## Ba3 Mg2 (P4/mmm), (101)-oriented surface, 16.8-Å-thick slab
HSE06 results
workfunction: 2.66 eV

## Al4 Co3 (R-3m), (10-11)-oriented surface, 3.4-Å-thick slab
PET-OMat-S (machine-learned potential) results
surface energy: 2.00 J m-2

## Hf1 Pd2 Sr1 (P4/mmm), (110)-oriented surface, 9.6-Å-thick slab
HSE06 results
workfunction: 2.86 eV

## LaAlGeO5 (C2/c), neutral La vacancy, 32-atom cell
HISS results
calculated largest spacing between adjacent energy levels near the Fermi level: 3.128 eV
calculated HOMO-LUMO energy gap ΔE_HL: 3.056 eV
net spin magnetic moment per cell: 3 μ_B
largest local magnetic moment (spin contribution): 0.781 μ_B

## La3Cu4Al3In (R3m)
r2SCAN results
calculated E_gap: 0.00 eV

## Ba1 Cu1 Se3 Sn1, (001) slab, ~9 Å thick, indexed on the ordered crystal's axes
r2SCAN results
workfunction: 4.82 eV

## Cd1 Hg4 S2 Se3 (Imm2), (100)-oriented surface, 8.5-Å-thick slab
HSE06 results
remark: doubtful: it includes the strain energy of another functional's geometry
surface energy: 0.19 J m-2

## Ge2 O6 Zr1 (C2/c), Sn on the Zr site (Sn_Zr), substitution level 1/4
r2SCAN+D3(BJ) results
calculated largest spacing between adjacent energy levels near the Fermi level: 4.271 eV
calculated HOMO-LUMO energy gap ΔE_HL: 4.271 eV

## α-thorium(IV) chloride
r2SCAN+SOC results
calculated minimum direct band gap: 4.088 eV

## Cd4 Mg1 Se2 Te3 (Cm), neutral Se-on-Te antisite (Se_Te) (next to 3 Cd and 1 Mg), 30 atoms per supercell, pure elements as reference
LDA results
remark: doubtful: it includes the strain energy of another functional's geometry
formation enthalpy: -0.39 eV

## Au2 Ba1 S1 Se3 Sn1 (P1)
HSE06 results
average distance from Se to its 2 nearest neighbors: 2.497 Å

## Mg1 Ni6 Ti5 (C2/m), Hf on the Ti site (Hf_Ti) (site 2 of 3), substitution level 1/10
PBEsol results
average DOS within approximately ±0.4 eV of the Fermi level: 1.013 states/eV per atom

## B2 Fe2 Os1 Zr1 (Cmmm)
HSE06 results
remark: doubtful: it includes the strain energy of another functional's geometry
energy relative to the composition-weighted average of ZrFe3B2 and ZrOs3B2 in their P6/mmm forms: -117.6 meV per atom

## Nb1 Pd1 (P4/mmm), (110)-oriented surface, 7.9-Å-thick slab
PBEsol+DMFT results
highest long-lived on-site d-electron moment in the paramagnetic (PM) phase: 0.411 μ_B
maximum short-time (τ = 0) d-shell moment: 1.851 μ_B
quasiparticle mass enhancement factor m*/m_b: 1.228

## C7 Hf4 Nb2 Ti1 (Imm2), Ge on the C site (Ge_C) (site 3 of 7), substitution level 1/14
HSE06 results
average DOS within approximately ±0.4 eV of the Fermi level: 0.208 states/eV per atom

## Fe1 Pd3 Ti4 (P4/mmm), (110)-oriented surface, 6.0-Å-thick slab
PBEsol results
surface energy: 2.05 J m-2

## LaNi4Si2 (I4/mcm)
LDA results
remark: doubtful: it includes the strain energy of another functional's geometry
formation enthalpy: -0.65 eV atom⁻¹

## Hg3 Te4 Zn1 (I-42m), Cd on the Hg site (Cd_Hg) (site 1 of 2), substitution level 1/12
HSE06 results
remark: doubtful: it includes the strain energy of another functional's geometry
substitution energy E_sub: -0.64 eV

## Hg3 S4 Te4 Zn5 (Pm), neutral native Hg interstitial (Hg_i), 32 atoms per supercell, pure elements as reference
rev-vdW-DF2 results
remark: doubtful: it includes the strain energy of another functional's geometry
formation enthalpy: 1.90 eV

## Al1 Cu1 Ti2 (Pmmm), neutral Cu vacancy (V_Cu), 32 atoms per supercell, pure elements as reference
PBEsol results
formation enthalpy: 2.03 eV

## Ac1 Na2 S4 Y1 (P2/m), P on the S site (P_S) (next to 2 Ac, 3 Na and 1 Y), substitution level 1/16
HSE06 results
remark: doubtful: differences from other cells or methods may come from unequal k-meshes, smearings or other settings
largest local magnetic moment (spin contribution): 0.325 μ_B

## Se1 Te1 Zn2 (Pmm2)
PBEsol results
calculated largest spacing between adjacent energy levels near the Fermi level: 0.710 eV
calculated HOMO-LUMO energy gap ΔE_HL: 0.710 eV
observed: ZnSe0.5Te0.5 (alloy, F-43m): band gap = 2.12 eV

## Bi1 In1 N2 Sc4 (P-6m2)
PBEsol results
lowest zone-center optical phonon frequency (negative if imaginary): 47.57 1/cm

## Ca1 Ni2 (P63/mmc), (10-10)-oriented surface, 4.3-Å-thick slab
PBEsol results
average nearest-neighbor distance: 2.508 Å
slab thickness between the outermost nuclei: 3.317 Å
minimum distance between any two atoms: 2.257 Å